Computed values

cubic TlMgF3 (Fd-3m, no. 227)
functional: r2SCAN
calculated density: 6.32 g/cc
formation energy ΔE_cp relative to the most competing phases: 43 meV/atom
cohesive energy of the solid: 4.31 eV/atom

monoclinic NbV3O10 (P21, no. 4)
functional: r2SCAN
calculated density: 3.11 g/cc
formation energy ΔE_cp relative to the most competing phases: 27 meV/atom
cohesive energy of the solid: 6.06 eV/atom

cubic In3GaSb4 (P-43m, no. 215)
functional: r²SCAN+rVV10
calculated density: 5.66 g/cc
formation energy ΔE_cp relative to the most competing phases: 12 meV/atom
cohesive energy of the solid: 2.96 eV/atom

cubic Ni2Cu3Al3 (Pn-3m, no. 224)
functional: r2SCAN
calculated density: 6.74 g/cc
formation energy ΔE_cp relative to the most competing phases: 72 meV/atom
cohesive energy of the solid: 4.34 eV/atom
DOS at E_F: 0.34 per eV per atom

tetragonal W4Al (I4/m, no. 87)
functional: revTPSS
calculated density: 16.41 g/cc
DOS at E_F: 0.49 per eV per atom

hexagonal Zn (P63/mmc, no. 194)
functional: r2SCAN
calculated density: 7.40 g/cc
formation energy ΔE_cp relative to the most competing phases: 9 meV/atom
cohesive energy of the solid: 1.46 eV/atom
DOS at E_F: 0.19 per eV per atom
experiment: Zn (hcp, P63/mmc): density = 7.14 g/cm³ (293 K); Zn (phase not stated): cohesive energy = 31.4 kcal/mol (latent heat of vaporization)

rhombohedral AgTi8P4S8 (R-3m, no. 166)
functional: r2SCAN
calculated density: 3.77 g/cc
formation energy ΔE_cp relative to the most competing phases: 60 meV/atom
cohesive energy of the solid: 5.01 eV/atom
DOS at E_F: 0.51 per eV per atom

tetragonal HgBe4Te5 (I-4m2, no. 119)
functional: r2SCAN
calculated density: 5.83 g/cc
formation energy ΔE_cp relative to the most competing phases: 37 meV/atom
cohesive energy of the solid: 3.08 eV/atom

hexagonal NaYSn (P63/mmc, no. 194)
functional: r2SCAN
calculated density: 4.75 g/cc
formation energy ΔE_cp relative to the most competing phases: -4 meV/atom
cohesive energy of the solid: 3.43 eV/atom
DOS at E_F: 0.08 per eV per atom

triclinic CaY8Mn7O24 (P-1, no. 2)
functional: r²SCANh
calculated density: 5.53 g/cc
formation energy ΔE_cp relative to the most competing phases: 26 meV/atom

monoclinic BeZnGe2As4 (Pc, no. 7)
functional: r2SCAN
calculated density: 5.10 g/cc
formation energy ΔE_cp relative to the most competing phases: 13 meV/atom
cohesive energy of the solid: 3.28 eV/atom

orthorhombic NaTiW5Si12N24 (Pmm2, no. 25)
functional: r²SCAN+rVV10
calculated density: 5.75 g/cc
formation energy ΔE_cp relative to the most competing phases: 43 meV/atom
cohesive energy of the solid: 6.32 eV/atom
DOS at E_F: 0.07 per eV per atom

orthorhombic CrUO4 (Pbcn, no. 60)
functional: r²SCAN+U
calculated density: 8.00 g/cc
formation energy ΔE_cp relative to the most competing phases: -31 meV/atom

monoclinic Nb10O23 (C2/m, no. 12)
functional: r2SCAN
calculated density: 4.69 g/cc
formation energy ΔE_cp relative to the most competing phases: 17 meV/atom
cohesive energy of the solid: 6.77 eV/atom
DOS at E_F: 0.19 per eV per atom

rhombohedral NaTaSe2 (R3m, no. 160)
functional: r²SCAN+rVV10
calculated density: 7.56 g/cc
formation energy ΔE_cp relative to the most competing phases: 7 meV/atom
cohesive energy of the solid: 4.82 eV/atom

monoclinic AlNbSe2I5 (C2/m, no. 12)
functional: rev-vdW-DF2
calculated density: 4.82 g/cc
formation energy ΔE_cp relative to the most competing phases: 15 meV/atom

KCo3Al6P2 (P4mm), no spin
functional: r2SCAN
calculated density: 3.69 g/cc
cohesive energy of the solid: 4.13 eV/atom
DOS at E_F: 0.142 per eV per atom

MgSi10B2O24 (Cm)
functional: r2SCAN
calculated density: 1.72 g/cc
formation energy ΔE_cp relative to the most competing phases: 83 meV/atom
cohesive energy of the solid: 6.37 eV/atom

rhombohedral La6Cu7Sb8 (R3, no. 146)
functional: r2SCAN
calculated density: 7.52 g/cc
formation energy ΔE_cp relative to the most competing phases: 80 meV/atom
cohesive energy of the solid: 4.22 eV/atom
DOS at E_F: 0.28 per eV per atom

tetragonal NaMg2GaTe4 (I-42m, no. 121)
functional: r²SCAN+rVV10
calculated density: 4.03 g/cc
cohesive energy of the solid: 3.05 eV/atom

orthorhombic ReRh (Pnma, no. 62)
functional: r2SCAN
calculated density: 17.08 g/cc
formation energy ΔE_cp relative to the most competing phases: 21 meV/atom
cohesive energy of the solid: 6.59 eV/atom
DOS at E_F: 0.60 per eV per atom

CaLaAl2Si2 (P-6m2)
functional: r2SCAN
calculated density: 3.52 g/cc
formation energy ΔE_cp relative to the most competing phases: 24 meV/atom
cohesive energy of the solid: 4.33 eV/atom
DOS at E_F: 0.40 per eV per atom

orthorhombic Sc2ZrN (Immm, no. 71)
functional: r2SCAN
calculated density: 4.41 g/cc
formation energy ΔE_cp relative to the most competing phases: 106 meV/atom
cohesive energy of the solid: 5.63 eV/atom
DOS at E_F: 0.77 per eV per atom

rhombohedral Pd7Te2 (R-3, no. 148)
functional: LDA
calculated density: 11.60 g/cc
formation energy ΔE_cp relative to the most competing phases: 12 meV/atom
DOS at E_F: 0.42 per eV per atom